First-principles data

amorphous oxide with a metal composition of In:Ga:Zn = 2:3:1, Zn atom (bonded to 4 O; to 5 O without the defect; 2.14 Å from the defect) at an O vacancy (charge +2; the missing O was bonded to 2 Ga and 1 Zn; nearest metals Ga at 2.0 Å, Zn at 2.1 Å, Zn at 2.7 Å, Ga at 3.2 Å and Ga at 3.2 Å) | r2SCAN (remark: not checked against measurements; a learned potential made the glass; includes a lasting rearrangement of the glass; without the cell's charged background, about 0.2 eV higher per unit of positive charge; with the core hole its sign may differ) | initial-state Zn 1s binding-energy shift (relative to its element's mean in the defect-free film) 0.62 eV | initial-state Zn 1s binding-energy shift (relative to the same atom without the defect) 0.57 eV
m-hafnium(IV) oxide, Sc–La complex (Sc(Hf)–La(Hf)), charge -1, spin 1/2, about C1 symmetry, nucleus: Hf with 7 O at 2.05 to 2.22 Å, 3.05 Å from the atom with the most spin | HSE06 (remark: this charge is never the stable one; the isotropic part lacks core polarization) | isotropic ¹⁷⁷Hf hyperfine coupling a -8.27 MHz | axial ¹⁷⁷Hf hyperfine coupling b (A∥ = a + 2b) -0.39 MHz
one Si atom on free-standing single-layer 1H-MoS2 with an opposite-face S divacancy of minimal separation, at the transition state for passing through | r2SCAN+rVV10 (remark: bonds of the sheet break open) | net spin moment 4 μB
HF2⁻ attack on the Si-O bond of the SiF3-OAl(OH)3⁻ cluster, a model of Al silicate, in water, 3 further explicit waters, etchant at 1 mol/L, associative path | r2SCAN-D4/SMD//B3LYP-D4 (remark: this method missed its lab check; continuum solvation is poor at so high a charge; another path, with a much lower barrier, may be taken instead; the metal has fewer neighbors than in many solids, so may react far more easily than its film; the metal may hold too few waters; forms with a further bridge, which can be much lower, were left out) | Gibbs energy barrier at 25 °C (largest rise from the reactants or any minimum reached first) 30.5 kJ/mol | log10 of the Eyring rate per bond in s⁻¹ (25 °C, 1 mol/L of etchant) 7.4
zinc-blende InP in F-43m, Ge on P's site, charge 0, spin 1/2, about C1 symmetry, nucleus: P with 4 In at 2.56 to 2.59 Å, 4.11 Å from the atom with the most spin | DD-PBE0 on HSE06 geometries (remark: sensitive to the k-mesh) | net spin on the atom (in its Voronoi cell) 0.068 electrons
clean (110) facet of RuAl, ordered monolayer of the amine C18H39N (R-NH2 → RNH2*, R = octadecyl), 3.19 molecules per nm², 2 per cell | rev-vdW-DF2 (remark: this kind of calculation missed its lab check; r2SCAN+rVV10's magnetism here may be an artefact) | monolayer thickness (from the uncoated surface's top atom to the molecules', not counting H) 14.6 Å
baddeleyite (zirconium(IV) oxide), Ta–Cl complex (Ta(Zr)–Cl(O)), charge -1, spin 1/2, on the O site with 3 Zr at a mean 2.09 Å, about C1 symmetry, nucleus: O with 2 Zr at 2.06 to 2.13 Å and 1 Ta at 2.09 Å, 2.09 Å from the atom with the most spin | PBEsol on HSE06 geometries (remark: this charge is never the stable one; the sign means little, as η is near 1) | quadrupole coupling eQVzz/h of ¹⁷O -1.47 MHz
dissociation of adsorbed HCOOH to adsorbed HCO and OH on the Ir(211) surface with CH2CHCH2 preadsorbed at a coverage of 1.8 nm⁻², 1.09 nm² cell | r2SCAN+rVV10//rev-vdW-DF2 (remark: not checked against measurements) | reaction energy (each species adsorbed separately) -0.82 eV
Ge(111) with a single hydrogen atom chemisorbed on each first-layer germanium atom, etch step (*Ge)GeF3 → *GeF + GeF2(g) (GeF2 leaving), 1.25 nm² cell | r2SCAN+rVV10 | length of the new Ge-F bond in the product 1.77 Å
aqueous reaction in which the ClO⁻ anion oxidizes the silicon–germanium bond of the SiGe model cluster Si(GeH3)3-GeH3, 3 further explicit waters, etchant at 1 mol/L, one-step oxidation | r2SCAN-D4/SMD//B3LYP-D4 (remark: this method missed its lab check) | Gibbs energy of the reactant complex relative to the separated reactants (25 °C) 26.5 kJ/mol | Gibbs energy of the transition state relative to the separated reactants (Si-O forms, Ge-O forms, Si-Ge breaks and O-Cl breaks, 25 °C) 42.5 kJ/mol | Gibbs energy of the product complex relative to the separated reactants (25 °C) -341.5 kJ/mol
amorphous oxide with a metal composition of In:Ga:Zn = 2:2:1, O atom (of a hydroxyl; neighbours Zn at 2.09 Å (which has 4 O), In at 2.16 Å (6 O), Zn at 2.18 Å (6 O); H at 0.977 Å; 0.98 Å from the defect) at interstitial H (charge +1; as a hydroxyl; nearest metals Zn at 2.4 Å, Zn at 2.6 Å, In at 2.7 Å, In at 2.7 Å and In at 2.8 Å), 1 eV broadening, energy scale calibrated to ZnO's measured peak | r2SCAN with half a core hole (remark: such values missed their lab check; a learned potential made the glass) | onset of the O K-edge absorption (where the cross-section reaches 0.25 Mb) 533.43 eV | centroid of the O K-edge absorption (over 528 to 548 eV) 540.06 eV | peak energy of the O K-edge absorption (1st of 4 peaks) 537.0 eV | peak energy of the O K-edge absorption (2nd of 4 peaks) 539.6 eV | peak energy of the O K-edge absorption (3rd of 4 peaks) 541.6 eV | peak energy of the O K-edge absorption (4th of 4 peaks) 545.0 eV
amorphous Ta2O5 with 4.7 OH per nm², C atom (in C2H3O2; bonded to 3 H and C) of reacted acetic acid (split into C2H3O2 (on Ta) and H (on O)), coverage 0.79 per nm² | r2SCAN on r2SCAN+rVV10 geometries (remark: one small patch, and a learned potential made the glass; the surface is metastable, as it has a lower form; other products may be lower) | Bader charge of C (ground state) -0.04 e | Bader charge of C (with the core hole, counting its charge) -1.11 e | adsorbate's gain of Bader electrons with the core hole (which overstates the charge transfer) 0.14